{"formula": "interface diffusion of Cu along the Rh(111)‖3C-SiC(111) coincidence interface (Si-terminated 3C-SiC)", "case": "matched at 4:3 surface cells, rotated by 30°, SiC strained by 0.7% and 0.7%", "xc": "PBEsol", "remark": "the same calculation in r2SCAN missed its lab check; an idealized interface; may depend on the cell's width", "Cu interstitial(cy) migration barrier along [-101] [eV]": 0.74, "Cu interstitial(cy) migration barrier along [1-21] [eV]": 0.74}